First-principles data

Ni2AuAg3 (space group P4/mmm) was studied in optB88-vdW, where its electronic DOS in a window of about ±0.2 eV centered on the Fermi energy equals 1.033 states/eV per atom, its degree of spin polarisation around E_F equals -44.83 % and its largest local magnetic moment (spin contribution) equals 0.241 Bohr magnetons.
Within HSE06, Hf3Sb (space group Pm-3n) (remark: without LO-TO splitting) is found to have a highest Γ-point phonon frequency of 209 cm-1.
Ag2C (space group Fm-3m) was studied in r2SCAN, where its unit-cell edge length a equals 5.602 Å, its density equals 8.605 g cm⁻³, its mean nearest-neighbor separation equals 2.426 Å and its mean C–neighbor distance (8 nearest neighbors) equals 2.426 Å.
Within PBEsol, K4SeTe (space group R-3m) is found to have a ΔH_f of -1.03 eV atom⁻¹.